Simulation summary

Q: What does r2SCAN meta-GGA give for Rb2TlErF6 (space group P21/c)?
A: The energy offset between the first and second valence bands is 0.00 eV.

Q: What does r²SCAN+U give for CaCoNpO6 (space group P-31c)?
A: The energy offset between the first and second valence bands is 0.00 eV.

Task: estimate the r2SCAN meta-GGA result for CdBeSe2 (space group P-4m2).
Answer: energy offset between the first and second valence bands 0.00 eV

Q: What does r²SCAN+rVV10 give for β-KrF2?
A: The energy offset between the first and second valence bands is 0.74 eV.

Task: estimate the r²SCAN+rVV10 result for CsYCdS3 (space group Cmcm).
Answer: energy offset between the first and second valence bands 0.00 eV

Q: What does r2SCAN meta-GGA give for Na2U2SiO8F2 (space group I41/amd)?
A: The energy offset between the first and second valence bands is 0.00 eV.

Q: What does r2SCAN meta-GGA give for Ra2MgTeO6 (space group Fm-3m)?
A: The energy offset between the first and second valence bands is 0.00 eV.

Q: What does r²SCAN+rVV10 give for KIBr4 (space group I4/mcm)?
A: The energy offset between the first and second valence bands is 0.00 eV.

Q: What does r²SCAN+rVV10 give for C10H13ClN4O3 (space group P-1)?
A: The energy offset between the first and second valence bands is 0.01 eV.

Q: What does r²SCAN+rVV10 give for C3H4N2O2 (space group C2/c)?
A: The energy offset between the first and second valence bands is 0.00 eV.

Task: estimate the r²SCAN+rVV10 result for TlPbYCl6 (space group P-31c).
Answer: energy offset between the first and second valence bands 0.02 eV

Q: What does r²SCAN+rVV10 give for Cs3TlCe2S6 (space group C2/m)?
A: The energy offset between the first and second valence bands is 0.61 eV.

Q: What does r2SCAN meta-GGA give for LiAcMgSe3 (space group P21/m)?
A: The energy offset between the first and second valence bands is 0.18 eV.

Task: estimate the r²SCAN+rVV10 result for WCl6 (space group P-3m1).
Answer: energy offset between the first and second valence bands 0.00 eV

Q: What does r²SCAN+rVV10 give for PrOI (space group P4/nmm)?
A: The energy offset between the first and second valence bands is 0.00 eV.

Task: estimate the r²SCAN+rVV10 result for Hg2InAlCl4 (space group Cm).
Answer: energy offset between the first and second valence bands 2.95 eV

Task: estimate the r2SCAN meta-GGA result for BaLa7Mg5Nb3O24 (space group P1).
Answer: energy offset between the first and second valence bands 0.11 eV

Q: What does r²SCAN+rVV10 give for CsKGa2Br8 (space group R-3)?
A: The energy offset between the first and second valence bands is 0.00 eV.

Task: estimate the r2SCAN meta-GGA result for LiNiPaSe3 (space group P21/m).
Answer: energy offset between the first and second valence bands 0.03 eV

Task: estimate the r2SCAN meta-GGA result for CsIO3 (space group R3m).
Answer: energy offset between the first and second valence bands 0.46 eV

Q: What does r2SCAN meta-GGA give for ordered Ga0.875Al0.125P (space group F-43m)?
A: The energy offset between the first and second valence bands is 0.00 eV.

Task: estimate the r²SCAN+rVV10 result for CaYAgTe3 (space group P21/m).
Answer: energy offset between the first and second valence bands 0.09 eV

Q: What does r²SCAN+rVV10 give for Rb3Os2Br9 (space group P63/mmc)?
A: The energy offset between the first and second valence bands is 0.00 eV.

Q: What does r²SCAN+rVV10 give for C12H15F3N4O2Sn (space group P-1)?
A: The energy offset between the first and second valence bands is 0.06 eV.

Q: What does r2SCAN meta-GGA give for IrPSe (space group P21/c)?
A: The energy offset between the first and second valence bands is 0.33 eV.

Task: estimate the r2SCAN meta-GGA result for PbZnP2O7 (space group P21/c).
Answer: energy offset between the first and second valence bands 0.00 eV

Task: estimate the r2SCAN meta-GGA result for Sr2(CN2)ICl (space group Cm).
Answer: energy offset between the first and second valence bands 0.00 eV

Task: estimate the r²SCAN+rVV10 result for Li3PrPm2Te6 (space group C2/m).
Answer: energy offset between the first and second valence bands 0.09 eV

Q: What does r²SCAN+rVV10 give for C2H4N12 (space group P21/c)?
A: The energy offset between the first and second valence bands is 0.00 eV.

Task: estimate the r2SCAN meta-GGA result for Pr2SiO4(CO3) (space group P-1).
Answer: energy offset between the first and second valence bands 0.11 eV

Task: estimate the r2SCAN meta-GGA result for HgPdP2O7 (space group C2/c).
Answer: energy offset between the first and second valence bands 0.00 eV

Task: estimate the r²SCAN+rVV10 result for C12H9BrClN3O4 (space group P-1).
Answer: energy offset between the first and second valence bands 0.00 eV